Simulation summary

r²SCAN run on BiCl6Y (R3) finished: net magnetic moment = 0.00 μB per atom
r2SCAN, with independent particles run on N3Re4Ti (P6_3/mmc) finished: film's extinction coefficient k at 365 nm = 2.64, film's refractive index n at 365 nm = 3.59
r2SCAN+rVV10 run on ordered Dy5Se5.5S1.5 (P2/m) finished: formation energy = -2.23 eV per atom
r²SCAN run on BiO3Tl3 (R3) finished: density = 8.62 g/cm³, energy above competing phases = 92 meV/atom, cohesive energy = 3.22 eV/atom
r²SCAN run on N3O13Ti10 (Cmcm) finished: ratio of the second-greatest to the greatest of the three principal plasma energies = 0.20, share of sunlight that a flat surface absorbs = 68 %, transmittance of daylight through a film 200 nm thick = 5 %, plasmonic quality −ε1/ε2 at 555 nm = 0.00, reflectance at 555 nm = 13 %, contrast of the reflectance between polarisations at 555 nm = 6 points
r2SCAN, on the structure from HSEsol run on CuNaSeSn2Te2 (P6_3mc) finished: electronic permittivity in r2SCAN = 15.02
Boltzmann equation in r2SCAN+rVV10 run on ordered Hg0.25Cd0.75Te (P-43m), temperature: 300 finished: mean lattice thermal conductivity at 300 K by the Boltzmann equation in r2SCAN = 1.22 W/(m K), lattice thermal conductivity in its worst direction at 300 K by the Boltzmann equation in r2SCAN = 1.22 W/(m K), ratio of the best direction's lattice thermal conductivity to the worst's at 300 K by the Boltzmann equation in r2SCAN = 1.00, mean width of the phonons, as a share of their frequency, in r2SCAN with dispersion forces at 300 K = 4.1 %, share of the lattice thermal conductivity that is tunnelling between modes at 300 K by the Boltzmann equation in r2SCAN = 7.98 %
r²SCAN run on TiNbO3N (P21) finished: density = 5.12 g/cm³, energy above competing phases = 73 meV/atom, cohesive energy = 6.66 eV/atom
r²SCAN run on KBaBi2O6 (Fm-3m) finished: shear modulus = 77 GPa, Young's modulus = 192 GPa
r²SCAN run on Mg2MoO4 (Fd-3m) finished: largest atomic moment = 0.99 μB, magnetisation = 0.00 T, lead of parallel spins over the best other order = -2 meV per magnetic atom
Boltzmann equation in the hybrid HSE06, with Pt's mass set to 106.4 run on CuO2Pt (Pmna), temperature: 300, mass of: Pt, mass: 106.4 (remark: without scattering by spins) finished: lattice thermal conductivity along b at 300 K by the Boltzmann equation in HSE06, with one element's mass changed = 61.59 W/(m K), lattice thermal conductivity along c at 300 K by the Boltzmann equation in HSE06, with one element's mass changed = 68.68 W/(m K)
r2SCAN+rVV10 run on B2CTh (Pmma) finished: net magnetic moment = 0.00 μB per atom